Computed values

Formula, Space group, System, Theory, Remark, Isotropic ⁹¹Zr hyperfine coupling a [MHz]
monoclinic ZrO₂, -, "nitrogen-germanium pair (NO–GeZr), charge 0, spin 1/2, on the O site with 3 Zr at a mean 2.09 Å, about C1 symmetry, nucleus: Zr with 6 O at 2.05 to 2.31 Å and 1 N at 2.25 Å, 2.25 Å from the atom with the most spin", DD-PBE0 on HSE06 geometries, this charge is never the stable one; the isotropic part is numerically unsure by about 3 MHz; the isotropic part lacks core polarization, 13.3
HfZrO₄, Pc, "hydrogen-tantalum pair (Hᵢ–Ta_Hf), polar orthorhombic phase, Hf and Zr in alternate (001) planes, charge -1, spin 1/2, about C1 symmetry, nucleus: Zr with 7 O at 2.03 to 2.27 Å, 3.42 Å from the atom with the most spin", DFT-HSE06, hardly checked against measurements for such a metal; the isotropic part is numerically unsure by about 3 MHz; the isotropic part lacks core polarization, -9.74